Computed values

[r²SCAN+rVV10] LaH2(110)/RbCl(110) interface: shortest distance across = 2.83 Å, interface dipole = 0.433 eV
[r²SCAN+rVV10] Y3Ge4(001)/MgGeN2(010) interface: shortest distance across = 1.91 Å, interface dipole = -0.988 eV
[r²SCAN+rVV10] P-3m1 TiTe2(0001) on Fm-3m MgS(100): shortest distance across = 3.55 Å, interface dipole = 0.0871 eV
[r²SCAN+rVV10] NiAl(110)/rhombohedral GeTe(11-20) interface: shortest distance across = 2.35 Å, interface dipole = 0.283 eV
[r²SCAN+rVV10] Au(110)/FeSi2(110) interface: shortest distance across = 2.34 Å, interface dipole = 0.0251 eV
[r²SCAN+rVV10] I4/mmm TiAl3(001) on I-42d MgSiAs2(101): shortest distance across = 2.48 Å, interface dipole = -0.0195 eV
[r²SCAN+rVV10] Ta(100)/InGaO3(10-12) interface: shortest distance across = 1.98 Å, interface dipole = -1.82 eV
[r²SCAN+rVV10] Ta2N(10-10)/CaF2(110) interface: shortest distance across = 2.06 Å, interface dipole = 2.22 eV
[r²SCAN+rVV10] ZrSe3(101)/InP(100) interface: shortest distance across = 2.26 Å, interface dipole = 0.447 eV
[r²SCAN+rVV10] TaSb2(001)/CaPtF6(01-12) interface: shortest distance across = 1.94 Å, interface dipole = -1.89 eV
[r²SCAN+rVV10] Pm-3m ScAl3(110) on P63/mmc YCuO2(11-22), fit 2: shortest distance across = 1.83 Å, interface dipole = 1.56 eV
[r²SCAN+rVV10] P63mc AlN(10-10) on I-42d CuAlS2(101): shortest distance across = 1.88 Å
[r²SCAN+rVV10] Pd7Se2(100)/La2O2S(0001) interface: shortest distance across = 2.14 Å, interface dipole = 1.26 eV
[r²SCAN+rVV10] Ag(111)/YN(100) interface: shortest distance across = 2.47 Å, interface dipole = 1.68 eV
[r²SCAN+rVV10] Ti2O3(11-20)/AgYTe2(101) interface: shortest distance across = 2.14 Å, interface dipole = -0.595 eV
[r²SCAN+rVV10] Na(100)/Ba2In2O5(100) interface: shortest distance across = 2.18 Å
[r²SCAN+rVV10] TiAl(001)/CaF2(111) interface: shortest distance across = 1.99 Å, interface dipole = 2.49 eV
[r²SCAN+rVV10] ZnAl2Te4(100)/Si(100) interface: shortest distance across = 2.38 Å, interface dipole = 0.558 eV
[r²SCAN+rVV10] I4/mcm CuAl2(110) on Fddd RuGa2(010): shortest distance across = 2.49 Å, interface dipole = -0.375 eV
[r²SCAN+rVV10] tetragonal BaTiO3(100)/BaAgP(10-10) interface: shortest distance across = 2.16 Å
[r²SCAN+rVV10] Cu(111)/SrCaSi(100) interface: shortest distance across = 2.50 Å, interface dipole = 2.72 eV
[r²SCAN+rVV10] CoSi2(111)/Bi2Te2S(0001) interface: shortest distance across = 2.70 Å, interface dipole = 0.854 eV
[r²SCAN+rVV10] Co2MnGe(111)/Na2Se(111) interface: shortest distance across = 2.56 Å, interface dipole = 2.31 eV
[r²SCAN+rVV10] BaTe2(112)/Si(111) interface: shortest distance across = 2.60 Å
[r²SCAN+rVV10] Ni3S2(10-11)/FeSe2(101) interface: shortest distance across = 2.24 Å, interface dipole = 0.118 eV
[r²SCAN+rVV10] Pnma Pt3Ge2(101) on F-43m BeSe(100): shortest distance across = 2.28 Å, interface dipole = -0.0131 eV
[r²SCAN+rVV10] TiN(100)/CaPtO3(001) interface, coincidence cell 2: shortest distance across = 1.75 Å
[r²SCAN+rVV10] Re(0001)/CaAgP(10-10) interface: shortest distance across = 2.40 Å, interface dipole = 1.64 eV
[r²SCAN+rVV10] Fm-3m Pt(110) on F-43m VFeSb(110): shortest distance across = 2.47 Å, interface dipole = 1.09 eV
[r²SCAN+rVV10] TaB(111)/GaGeTe(0001) interface: shortest distance across = 2.80 Å, interface dipole = 0.375 eV
[r²SCAN+rVV10] MoC(10-10)/TaRuSb(110) interface: shortest distance across = 2.00 Å, interface dipole = 1.65 eV
[r²SCAN+rVV10] rhombohedral LaAlO3(01-12)/Sb2S3(100) interface, coincidence cell 2: shortest distance across = 2.05 Å